Calculated properties

With hybrid DFT (HSE06), we obtain for a vanadium substitutional on Si in sinoite (disilicon dinitride oxide) (charge 0, spin 1/2, about C1 symmetry, nucleus: N with 2 Si at 1.71 to 1.72 Å and 1 V at 1.84 Å, 1.84 Å from the atom with the most spin) (remark: the sign means little, as η is near 1) a ¹⁴N nuclear quadrupole coupling constant of 0.69 MHz and a ηQ of 0.98.